Calculated properties

PBEsol ΔSCF on r²SCAN+rVV10 geometries run on structurally distorted (100)-oriented cubic TaN with a bare surface, surface Ta atom (bonded to H and 5 N; 0.6 Å below the adsorbate-free surface's top heavy atom) beside intact adsorbed SiH(NMe2)3, coverage 0.65 × 10¹⁴ cm⁻² (remark: its lab check passed, but had no case like this; the thin slab distorts; the surface is metastable, as it has a lower form; the slab is probably too thin, so it may be 0.4 eV off) finished: Ta 4f7/2 binding energy shift relative to the substrate peak = -0.22 eV